Calculated properties

Co5Ag2Cu (P3m1, No. 156) ((0001) biaxial strain, ε = -1.5%) was studied in MACE-MPA-0 (machine-learned potential), where its energy relative to the unstrained cell equals 6.554 meV/atom and its mean in-plane stress, positive in tension equals -5.578 GPa.

Within MACE-MPA-0 (machine-learned potential), TiW2 (Cmmm, No. 65) ((001) biaxial strain, ε = +1.5%) is found to have an energy relative to the unstrained cell of 7.978 meV/atom and a mean in-plane stress, positive in tension of 5.148 GPa.

BaSnZr2O6 (Pmm2, No. 25) ((010) biaxial strain, ε = -3.6%) was studied in MACE-MPA-0 (machine-learned potential), where its energy relative to the unstrained cell equals 34.75 meV/atom and its mean in-plane stress, positive in tension equals -10.65 GPa.

Within GFN1-xTB (tight binding), Ga3PAs2 (Imm2) (+1.12% shear strain between [010] and [100]) is found to have an energy relative to the unstrained cell of 0.197 meV/atom and a shear stress of 0.247 GPa.

Within DFT (PBEsol), t-ZrO2 (+3% [001] uniaxial strain, lateral dimensions fixed) is found to have an energy relative to the unstrained cell of 8.129 meV/atom and a uniaxial stress, positive in tension of 7.874 GPa.

Within DFT (PBE), CdZn5O6 (P3m1, No. 156) ((0001) biaxial strain, ε = +1%) is found to have an energy relative to the unstrained cell of 1.271 meV/atom and a mean in-plane stress, positive in tension of 1.766 GPa.

Within MACE-MPA-0+D3(BJ) (machine-learned potential), SiGe3N4O2 (P1, No. 1) (uniaxial strain ε = -1.6% along [010]) is found to have an energy relative to the unstrained cell of 1.465 meV/atom and a uniaxial stress, positive in tension of -2.225 GPa.

In4PAs2Sb (Pmm2) (-2.4% biaxial strain in the (001) plane) was studied in PET-OMat-S (machine-learned potential), where its energy relative to the unstrained cell equals 7.390 meV/atom and its mean in-plane stress, positive in tension equals -1.643 GPa.

In6SbAs2P3 (P31m, No. 157) ((0001) biaxial strain, ε = +1%) was studied in DFT (PBE), where its energy relative to the unstrained cell equals 1.951 meV/atom and its mean in-plane stress, positive in tension equals 1.057 GPa.

Within PET-OMat-S (machine-learned potential), Al8BC5 (R-3m, No. 166) (+1.6% [0001] uniaxial strain, lateral dimensions fixed) is found to have an energy relative to the unstrained cell of 3.005 meV/atom and a uniaxial stress, positive in tension of 4.964 GPa.

Pt4Pd (R-3m, No. 166) ((0001) biaxial strain, ε = -0.8%) was studied in PET-MAD-S 1.6 (machine-learned potential), where its energy relative to the unstrained cell equals 1.427 meV/atom and its mean in-plane stress, positive in tension equals -1.952 GPa.

GaAlNP (P3m1, No. 156) (uniaxial strain ε = -2.4% along [11-20]) was studied in DFT-LDA, where its energy relative to the unstrained cell equals 3.745 meV/atom and its uniaxial stress, positive in tension equals -3.512 GPa.

Within optB88-vdW, zinc-blende GaN (F-43m) (+1% biaxial strain in the (001) plane) is found to have an energy relative to the unstrained cell of 1.517 meV/atom and a mean in-plane stress, positive in tension of 2.049 GPa.

Within PBE+D3(BJ), 4H-SnS2 (P63mc) (-1.6% biaxial strain in the (0001) plane) is found to have an energy relative to the unstrained cell of 5.595 meV/atom and a mean in-plane stress, positive in tension of -2.537 GPa.

Ba2SrSn3O9 (P4/mmm, No. 123) ((001) biaxial strain, ε = -3%) was studied in DFT (PBEsol), where its energy relative to the unstrained cell equals 28.96 meV/atom and its mean in-plane stress, positive in tension equals -11.62 GPa.

Within r2SCAN meta-GGA, alpha-CsSnI3 (Pm-3m, No. 221) (uniaxial strain ε = +1.6% along [001]) is found to have an energy relative to the unstrained cell of 1.488 meV/atom and a uniaxial stress, positive in tension of 0.594 GPa.